Within r²SCAN molecular dynamics, the recoil ejection of TiO from the surface of initially bare TiN(100) surface with N replaced by 2 O (8.4 per nm²) (recoil of 13.89 eV along the outward normal given to the entire TiO group with the ligands it shares with neighbours, 3 Ti–O and 1 O–Ti surface bonds, Ti 0.61 Å beneath the top atom, cell area 0.71 nm², 0 K, one trajectory) is found to have a magnetic moment within the TiO's atomic spheres (at 8.35 fs) of 0.00 μB, a magnetic moment within the TiO's atomic spheres (at 17.56 fs) of 0.72 μB, a magnetic moment within the TiO's atomic spheres (at 27.3 fs) of 0.84 μB, a magnetic moment within the TiO's atomic spheres (at 37.92 fs) of 0.90 μB, a magnetic moment within the TiO's atomic spheres (at 52.74 fs) of 1.10 μB and a magnetic moment within the TiO's atomic spheres (at 68.64 fs) of 1.24 μB.